Calculated properties

With r2SCAN, we obtain for indium copper bismuth antimonide (In2Cu2BiSb) (space group P-4m2) a formation energy per atom of 0.05 eV per atom.
Calculations on the Ta-Mn-Au compound Ta2Mn3Au (space group P63/mmc) with PBEsol yield a formation energy per atom of -0.14 eV per atom.
With vdW-DF2, we obtain for CH8N4O4Se (space group P-1) (remark: doubtful: it includes the strain energy of another functional's geometry) a formation energy per atom of -0.35 eV per atom.
With r²SCAN-L, we obtain for palladium platinum tin sulfide (PdPtSn2S6) (space group Cm) (remark: doubtful: it includes the strain energy of another functional's geometry) a formation energy per atom of -0.43 eV per atom.